DFT results

crystal	system	functional	remark	E_a (from the adsorbed state) [eV]	TS energy relative to isolated reactants [eV]	reverse barrier from the adsorbed products [eV]
α-cristobalite SiO2(101) with 4.9 single silanols per nm²	reaction O-H* + SiCl4 + NH3 → O-SiCl3* + NH3·HCl (first ligand exchange), 1.63 nm² cell	HSE06-D3(BJ)//r2SCAN+rVV10	r2SCAN+rVV10 missed its lab check on barriers	0.40	-0.87	1.35